monoclinic GeSSe in P2/m, sheet, 1 monolayer | LDA | work function: 5.8 eV
Hf2CN in C2/m, (010) surface, 4.9 Å film | PBE | work function: 3.5 eV
VSnS4 in P2/m, sheet, 2 layers | PBE+D3(BJ) | work function: 6.0 eV
trigonal AuGe2SbTe5 in P3m1, (11-20) surface plane, 8.5 Å thick film | LDA | work function: 4.8 eV